| Compound | Symmetry | Theory | Result | experiment |
|---|---|---|---|---|
| orthorhombic aluminum arsenide (AlAs) | Cmcm | GGA-PBEsol | crystal density 4.681 g/cm³; mean nearest-neighbour distance 2.618 Å; a-axis length 5.236 Å; unit-cell edge length b 5.264 Å; lattice parameter c 5.246 Å; smallest separation between any aluminum atom and another atom 2.618 Å | AlAs (F-43m): density = 3.7 g/cm³ |
| KAlO2 | Fd-3m | GGA-PBE | crystal density 2.474 g/cm³; mean nearest-neighbour distance 2.148 Å; a-axis length 8.075 Å; average of the 20 shortest interatomic distances from the K site 3.407 Å | a = 7.69 Å (cubic, high-cristobalite related) |